When a Co$_{Li}$ center (site 3 of 3) in β-trilithium tantalate (1 in 12) is calculated with r2SCAN meta-GGA, the substitution energy is 3.45 eV. When zinc fluorotitanate (ZnTiF$_6$) (R$\bar{3}$) is calculated with HISS, the calculated smallest direct gap is 7.568 eV. When Al substituting for Sn in Pb4SnS4Se (C2) (1 in 5) is calculated with r2SCAN meta-GGA (remark: doubtful: the cells may differ in a second way, such as a distortion that only some of them made, so their differences needn't come from the stated change), the volume change per atom is 0.071 %. We ran HSE06 hybrid DFT on a Ga$_{Al}$ center (12-fold site) in Al$_4$Co (I4/mmm) (1 in 36) and found that its substitution energy is 0.07 eV. When Sn substituting for Cr in K2NaCrF6 (Fm-3m) (1 in 4) is calculated with PBEsol+DMFT, the maximum dynamically screened moment of a d shell in the paramagnetic state is 2.927 μB and the max. instantaneous d moment is 3.007 μB. We ran HSE06 hybrid DFT on the (010) surface of BaSiTe3 (P-1) (7.7 Å film) and found that its calculated energy band gap is 1.95 eV. We ran r2SCAN meta-GGA on a Se$_{S}$ center (next to 1 As and 3 Bi) in AsBi$_3$S$_6$ (Cmc2$_1$) (1 in 24) and found that its calculated max. energy gap near E$_F$ is 1.566 eV and its calculated highest occupied to lowest unoccupied eigenvalue gap is 1.566 eV. We ran r2SCAN+SOC on a neutral H$_{i}$ center in Ga$_2$La$_5$Sn (I4/mcm) (32-atom cell) and found that its density of states within about 0.4 eV of the Fermi energy is 0.926 states/eV per atom. When ordered In$_{0.625}$Ga$_{0.375}$S (Cm) is calculated with rev-vdW-DF2, the reciprocal of the direction-averaged inverse hole effective mass is 0.273 m_e and the mixing energy relative to GaS and InS in the P63/mmc structure is 17.15 meV atom⁻¹. We ran DFT (PBEsol) on an Ag$_{Au}$ center in AuSiY (P31m) (1 in 9) and found that its substitution energy is 0.57 eV. We ran rMS-RPBEl on the (10$\bar{1}$0) Rh$_2$RuZr$_3$ surface (P$\bar{3}$m1) (4.0 Å film) (remark: doubtful: it includes the strain energy of another functional's geometry) and found that its surface energy is 1.89 J/m^2. When SnSi6C (Cm) is calculated with HSE06 hybrid DFT, the calculated energy band gap is 0.00 eV. We ran r2SCAN meta-GGA on Ag substituting for Ru in RuNiCu (P3m1) (1 in 9) (remark: doubtful) and found that its substitution energy is 0.67 eV. We ran MS1 on a neutral Se vacancy (4-fold site) in Cs2Li2ThSe4 (C2/m) (27-atom cell) and found that its total magnetic moment per cell is 0.000 μB and its maximum spin magnetic moment on a single atom is 0.001 μB. We ran r2SCAN+rVV10 on the (110) surface of CoNiZnGe (F-43m) (4.0 Å film) and found that its density of states within about 0.2 eV of the Fermi energy is 0.436 states/eV per atom, its degree of spin polarisation around E$_F$ is -15.78 % and its maximum spin magnetic moment on a single atom is 1.752 μB. When Ba$_4$GaO (Pmn2$_1$) is calculated with r2SCAN+D3(BJ), the density of states within about 0.4 eV of the Fermi energy is 0.868 states/eV per atom. When Ga3AlAs4 (Fmm2) is calculated with HSE06 hybrid DFT, the electron band mass is 0.08 m_e. When Co substituting for Ni (next to 4 Fe, 4 Mn and 4 Ni) in MnFe5Ni4 (P4/mmm) (12.5% Co) is calculated with DFT (PBEsol), the density of states within about 0.4 eV of the Fermi energy is 1.070 states/eV per atom, the degree of spin polarisation around E$_F$ is 3.36 %, the total magnetic moment per cell is 29.61 μB and the maximum spin magnetic moment on a single atom is 2.428 μB. When the (001) surface of InGaAl2O6 (C2/c) (7.8 Å film) is calculated with r2SCAN+D3(BJ), the surface energy is 1.65 J/m^2. When a B$_{C}$ center (site 1 of 4) in C$_7$GeSi$_8$ (Amm2) (1 in 14) is calculated with DFT (PBEsol), the substitution energy is 0.96 eV. When the (110) MoTa$_3$W$_2$ surface (P4/mmm) (9.1 Å film) is calculated with MACE-MPA-0 (machine-learned potential), the surface energy is 2.89 J/m^2. When the (11$\bar{2}$0) AuGeHf$_4$N$_2$ surface (P$\bar{6}$m2) (8.0 Å film) is calculated with r2SCAN meta-GGA, the average nearest-neighbor distance ⟨d$_{NN}$⟩ is 2.301 Å, the film thickness (nucleus to nucleus) is 6.761 Å and the minimum interatomic distance is 2.074 Å. When ErKS$_2$ (R$\bar{3}$m) is calculated with r2SCAN meta-GGA, the calculated max. energy gap near E$_F$ is 1.385 eV and the calculated highest occupied to lowest unoccupied eigenvalue gap is 1.385 eV. We ran rev-vdW-DF2 on AsBeNa (P6$_3$/mmc) and found that its calculated max. energy gap near E$_F$ is 1.301 eV and its calculated highest occupied to lowest unoccupied eigenvalue gap is 1.301 eV.